Calculated properties

formula	space group	case	functional	remark	result
CaInAlF6	P312	Na substituting for Ca, 1 in 6	GGA-PBEsol	doubtful: the moment doesn't fit the electron count, so bands are partly filled on this k-mesh	net spin moment of the cell 0.767 μB; largest spin moment on one atom 0.048 μB
rhombohedral LaGaO3	R-3c	Nd substituting for La, 25% Nd	GGA-PBEsol	-	net spin moment of the cell 3 μB; largest spin moment on one atom 2.894 μB
Cd2SnBr6	C2/m	In substituting for Cd, 1 in 8	r2SCAN+D3(BJ)	-	net spin moment of the cell 1 μB; largest spin moment on one atom 0.390 μB
K2Ag2TiS4	C222, orthorhombic	neutral silver on the titanium site, 36-atom cell	r2SCAN+rVV10	-	net spin moment of the cell 3 μB; largest spin moment on one atom 0.375 μB
2H-molybdenum disulfide	P63/mmc, hexagonal	substitutional cobalt impurity at the molybdenum site, 1 in 8	HSE	doubtful: the k-mesh, or the interpolation on it, may be too coarse	net spin moment of the cell 1 μB
FrLiMgTe2	I-4m2, tetragonal	neutral magnesium vacancy defect, 25-atom cell	r²SCAN	-	net spin moment of the cell 2 μB; largest spin moment on one atom 0.263 μB
MgCd2SeTe2	P3m1	neutral H interstitial, 36-atom cell	PBEsol+D3	doubtful: the moment doesn't fit the electron count, so bands are partly filled on this k-mesh	net spin moment of the cell 0.778 μB; largest spin moment on one atom 0.101 μB
MgV2O4	I41/amd	Nb substituting for V, 1 in 8	HSE	-	net spin moment of the cell 2 μB; largest spin moment on one atom 2.147 μB
BaNi2Sn2O7	I4/mmm	N substituting for O (6-fold site), 1 in 14	r²SCAN	not the ground state	net spin moment of the cell 7 μB; largest spin moment on one atom 1.579 μB
CaV2O6 (calcium metavanadate)	C2/m, monoclinic	substitutional tellurium impurity at the vanadium site, 16.7% Te	r²SCAN	doubtful: the cell isn't fully relaxed	net spin moment of the cell 1 μB; largest spin moment on one atom 0.161 μB
beta-magnesium molybdate	-	substitutional copper impurity at the molybdenum site (site 1 of 2), 1 in 4	r²SCAN	-	net spin moment of the cell 3 μB; median energy of the optical transitions 4.968 eV
ordered PbS0.625Se0.375	Pm, monoclinic	neutral lead on the sulfur site (site 1 of 5), 32-atom cell	GGA-PBEsol	doubtful: the moment doesn't fit the electron count, so bands are partly filled on this k-mesh	net spin moment of the cell 1.753 μB; largest spin moment on one atom 0.367 μB
ilmenite NiTiO3	R-3	Se substituting for Ti, 1 in 8	rMS-RPBEl	not the ground state	net spin moment of the cell 16 μB; largest spin moment on one atom 1.637 μB
BaAl2O4 (barium aluminate)	P6322, hexagonal	substitutional phosphorus impurity at the oxygen site (5-fold site), 1 in 24	r²SCAN	-	net spin moment of the cell 1 μB; largest spin moment on one atom 0.432 μB
tetragonal strontium titanate	-	substitutional lithium impurity at the titanium site, 1 in 8	GGA-PBEsol	doubtful: the moment doesn't fit the electron count, so bands are partly filled on this k-mesh	net spin moment of the cell 1.435 μB; largest spin moment on one atom 0.203 μB
beta-zinc oxalate	-	substitutional gallium impurity at the zinc site, 1 in 6	HSE06+D3(BJ)	-	net spin moment of the cell 1 μB
Na3MoO3F3	R3, rhombohedral	neutral sodium vacancy defect (site 2 of 3), 30-atom cell	GGA-PBEsol	-	net spin moment of the cell 1 μB; largest spin moment on one atom 0.146 μB
FrSnBr3	Pm-3m, cubic	substitutional aluminum impurity at the tin site, 25% Al	r2SCAN+D3(BJ)	doubtful	net spin moment of the cell 0.407 μB; largest spin moment on one atom 0.128 μB
La2YLu3O9	P3m1, trigonal	substitutional strontium impurity at the lutetium site (site 2 of 3), 1 in 9	r²SCAN	-	net spin moment of the cell 1 μB; largest spin moment on one atom 0.174 μB
MgV2HfO6	R3, rhombohedral	neutral magnesium vacancy defect, 40-atom cell	GGA-PBEsol	-	net spin moment of the cell 14 μB; largest spin moment on one atom 1.570 μB
UOSe	P4/nmm	Cl substituting for Se, 25% Cl	GGA-PBEsol	-	net spin moment of the cell 8.891 μB; largest spin moment on one atom 1.807 μB
Cs3H2F	P-3m1, trigonal	neutral cesium vacancy defect (next to 6 H), 24-atom cell	r²SCAN	-	net spin moment of the cell 1 μB; largest spin moment on one atom 0.153 μB
H6AlO4I	C2/c, monoclinic	substitutional mercury impurity at the aluminum site, 1 in 4	r2SCAN+D3(BJ)	-	net spin moment of the cell 1 μB; largest spin moment on one atom 0.212 μB
Rb2PdP2	Cmcm, orthorhombic	neutral native phosphorus interstitial, 30-atom cell	r²SCAN	-	net spin moment of the cell 1 μB; largest spin moment on one atom 0.224 μB
Be3ZnSe4	P-43m, cubic	substitutional silver impurity at the zinc site, 1 in 8	r2SCAN+D3(BJ)	-	net spin moment of the cell 0.992 μB; largest spin moment on one atom 0.135 μB
Cs3SO4F	P-43m	neutral H interstitial, 36-atom cell	WC	-	net spin moment of the cell 1 μB
Ta2VO6	P42/mnm, tetragonal	substitutional ruthenium impurity at the tantalum site, 1 in 8	r²SCAN	not the ground state	net spin moment of the cell 9 μB; largest spin moment on one atom 1.914 μB
Mo2SSe2Te	-	substitutional bromine impurity at the sulfur site in a sheet, 25% Br	GGA-PBEsol	doubtful	net spin moment of the cell 0.500 μB; largest spin moment on one atom 0.138 μB
In4Te2SeS	R3m	Bi substituting for Te (site 1 of 2), 1 in 8	optPBE-vdW	doubtful	net spin moment of the cell 0.482 μB; largest spin moment on one atom 0.130 μB
TaO2F	Ima2	W substituting for Ta, 1 in 8	r²SCAN	doubtful: the moment doesn't fit the electron count, so bands are partly filled on this k-mesh	net spin moment of the cell 0.788 μB; largest spin moment on one atom 0.456 μB
Sc2In3GaN6	Pm	neutral Sc vacancy (site 1 of 2), 24-atom cell	r²SCAN	-	net spin moment of the cell 3 μB; largest spin moment on one atom 0.525 μB
Ca2Bi2Se5	P-3m1	Mg substituting for Bi, 1 in 8	r2SCAN+D3(BJ)	doubtful: the moment doesn't fit the electron count, so bands are partly filled on this k-mesh	net spin moment of the cell 0.555 μB; largest spin moment on one atom 0.089 μB